| Crystal | System | Theory | Remark | I_IR per cell (in-plane, x + y) [km/mol] |
|---|---|---|---|---|
| α-cristobalite SiO2(101) surface with 4.9 single silanol groups per nm² | band of the O-H stretch of weakly hydrogen-bonded OH bonded to Si (the lower in wavenumber of 2 such; 2 modes per cell) at the reacting site before the step O-SiMe3* + Si2Cl6 → O-Si(SiCl3)Cl2* + SiMe3Cl (earlier: SiMe3(NMe2) binds at O-H and loses NMe2 as HNMe2; SiCl3 = trichlorosilyl), 1.6 nm² per periodic cell | DFT (PBEsol) | not checked against measurements; rough, from few k-points | 1100 |